Task: estimate the a collision-limit estimate on r2SCAN-D4//PBE0-D3(BJ) result for the gas-phase reaction Hf(CH2SiMe3)Cl3 → HfCl3 + CH2SiMe3 (remark: not checked against measurements).
Answer: log10 of an upper bound on the high-pressure rate constant in s⁻¹ (200 °C) -15.4, log10 of an upper bound on the high-pressure rate constant in s⁻¹ (300 °C) -9.2 and log10 of an upper bound on the high-pressure rate constant in s⁻¹ (400 °C) -4.9

Q: What does r2SCAN on r2SCAN+rVV10 geometries give for a free-standing brookite TiO$_{2}$(001) slab with 2 cation layers (Miller indices referred to a 9.2 × 5.4 × 5.1 Å cell, clean surface) (remark: not checked against measurements; the film left that phase as it relaxed, and what it became depends on the search; these methods wrongly put other TiO2 phases below rutile)?
A: The energy relative to the bulk rutile (P42/mnm) phase is 528.2 meV per cation.

Task: estimate the a collision-limit estimate on ωB97M-V//PBE0-D3(BJ) result for the gas-phase reaction Zr(OMe)3(OiPr) → Zr(OMe)3 + OiPr (remark: not checked against measurements).
Answer: log10 of an upper bound on the high-pressure rate constant in s⁻¹ (200 °C) -32.6, log10 of an upper bound on the high-pressure rate constant in s⁻¹ (300 °C) -23.4 and log10 of an upper bound on the high-pressure rate constant in s⁻¹ (400 °C) -16.9

Q: What does PBE0-D3(BJ)/SMD//B3LYP-D4 with no outer waters give for the aqueous conversion of [Cu(C2H3N3)(OH)] (linear, singlet, ligand bound by 1 ring N, protonated at ring N) to [Cu(C2H2N3)(H2O)] (linear, singlet, ligand bound by 1 ring N) (balanced by liquid water; ligand, in any protonation state: 1,2,4-triazole) (remark: not checked against measurements)?
A: The standard Gibbs energy change at 25 °C is 0.3 kJ/mol.

Task: estimate the PBEsol + defect scattering theory result for tungsten on the nickel site in cubic NiAl (space group Pm$\bar{3}$m) (remark: not checked against measurements).
Answer: residual resistivity in the dilute limit 14.7 μΩ cm per at.%

Task: estimate the r2SCAN+rVV10 result for monoclinic P21/c ZrO$_{2}$ with 3.12% cation-site Ni doping and 1.56% of O sites vacant for charge compensation (zero stress, one Zr$_{31}$NiO$_{63}$ special quasirandom structure (SQS)) (remark: not checked against measurements).
Answer: shortest edge of the pseudocubic cell 5.137 Å, middle edge of the pseudocubic cell 5.209 Å and longest edge of the pseudocubic cell 5.308 Å

Task: estimate the B2GP-PLYP-D3(BJ)//ωB97X-D3(BJ) result for gaseous Ru(OAc) (name: (acetato)ruthenium) (remark: not checked against measurements; not a one-electron transition, so may not be a spectrum's first strong band).
Answer: vertical electron affinity 0.89 eV and anion vertical detachment energy 1.27 eV

Task: estimate the transition-state theory on r2SCAN+rVV10 (no better than guessing on published processes) result for the initial uptake of TiCl4 after the inhibitor acetic acid (100 Pa; a full layer wherever it stays) on bare TiN(100) versus amorphous Si3N4 with 4.3 NH2 and 4.3 NH per nm² (precursor at 10 Pa) (remark: this method missed its lab check on sticking probabilities; first steps on ideal surfaces, not a film's selectivity; one patch of a glass that a learned potential made; the limits are for a further step that takes 1 s or no time; the slab has a lower form; this approach missed its lab check on selectivity; uptake on TiN(100) is rough).
Answer: lower limit of log10 of the uptake rate on TiN(100) over that on Si3N4 (150 °C) -7.1, lower limit of log10 of the uptake rate on TiN(100) over that on Si3N4 (250 °C) -8.3, lower limit of log10 of the uptake rate on TiN(100) over that on Si3N4 (350 °C) -9.2, upper limit of log10 of the uptake rate on TiN(100) over that on Si3N4 (150 °C) 3.9, upper limit of log10 of the uptake rate on TiN(100) over that on Si3N4 (250 °C) 3.0 and upper limit of log10 of the uptake rate on TiN(100) over that on Si3N4 (350 °C) 2.5